Computed values

According to HSE06-D3(BJ) on r2SCAN+rVV10 geometries, one Cl atom on free-standing graphene with a 21.8° tilt boundary of pentagons and heptagons (remark: r2SCAN+rVV10 missed the one such barrier measured; bonds of the sheet break open; a lower site may be missing; the atom probably desorbs more easily than it passes; partly strain, at r2SCAN+rVV10's lattice constant) has a barrier to pass through the sheet from where it lands of 8.65 eV.

At the r2SCAN+rVV10 level, the reaction GeH3SiH3(g) → GeH2SiH3* + H* (dissociative adsorption) at the two atoms of one dimer (bare Si and bare Si) on silicon (001)-2x1 passivated with hydrogen except at the sites involved (2.36 nm² surface cell) (remark: its k-points omit Γ, so the gap may be too wide) shows a calculated gap of the thin slab with its surface states (before the step) of 1.17 eV, a calculated gap of the thin slab with its surface states (at the transition state) of 1.38 eV and a calculated gap of the thin slab with its surface states (with the products adsorbed) of 1.97 eV.